Task: estimate the r2SCAN+rVV10 result for La8P3S5 (space group #166).
Answer: centre of gravity of the occupied S 3p states with respect to the Fermi energy -4.47 eV

Task: estimate the DFT-r2SCAN result for Ba5Ga2As (space group #140).
Answer: centre of gravity of the occupied As 4s states with respect to the Fermi energy -10.03 eV, arsenic 4p occupation number per atom 4.9 and centre of gravity of the occupied As 4p states with respect to the Fermi energy -2.09 eV

Task: estimate the r2SCAN+rVV10 result for AlTa3Te6 (space group #62).
Answer: centre of gravity of the occupied Te 5p states with respect to the Fermi energy -2.95 eV

Q: What does DFT-r2SCAN give for Y2Cr4Zn3C3 (space group #15)?
A: The centre of gravity of the occupied C 2p states with respect to the Fermi energy is -3.74 eV.

Task: estimate the r2SCAN+rVV10 result for Na3Ce2VSe6 (space group #12).
Answer: centre of gravity of the occupied Se 4p states with respect to the Fermi energy -2.46 eV

Task: estimate the r2SCAN+rVV10 result for AuSnGeTe3 (space group #11).
Answer: centre of gravity of the occupied Ge 4s states with respect to the Fermi energy -7.55 eV, germanium 4p occupation number per atom 2.2, tellurium 5s occupation number per atom 1.8, centre of gravity of the occupied Te 5s states with respect to the Fermi energy -11.32 eV, tellurium 5p occupation number per atom 4.2 and centre of gravity of the occupied Te 5p states with respect to the Fermi energy -2.88 eV

Task: estimate the r2SCAN+rVV10 result for Y4SnBi3 (space group Pm-3m).
Answer: centre of gravity of the occupied Bi 6s states with respect to the Fermi energy -10.49 eV, bismuth 6p occupation number per atom 3.8 and centre of gravity of the occupied Bi 6p states with respect to the Fermi energy -1.94 eV

Task: estimate the r2SCAN+rVV10 result for La6Sb3AsS2 (space group #12).
Answer: centre of gravity of the occupied S 3p states with respect to the Fermi energy -4.38 eV

Task: estimate the r2SCAN+rVV10 result for In2SbAs (space group #115).
Answer: centre of gravity of the occupied Sb 5p states with respect to the Fermi energy -2.45 eV, arsenic 4s occupation number per atom 1.5, centre of gravity of the occupied As 4s states with respect to the Fermi energy -10.86 eV, arsenic 4p occupation number per atom 3.7 and centre of gravity of the occupied As 4p states with respect to the Fermi energy -2.79 eV

Task: estimate the DFT-r2SCAN result for Eu2Zn2P3 (space group #12).
Answer: centre of gravity of the occupied P 3p states with respect to the Fermi energy -3.55 eV

Task: estimate the DFT-r2SCAN result for Y2CrCoSi2C (space group #8).
Answer: centre of gravity of the occupied Si 3p states with respect to the Fermi energy -3.10 eV, carbon 2p occupation number per atom 3.2 and centre of gravity of the occupied C 2p states with respect to the Fermi energy -3.58 eV

Task: estimate the DFT-r2SCAN result for ZnIn5S8 (space group #216).
Answer: centre of gravity of the occupied S 3p states with respect to the Fermi energy -4.56 eV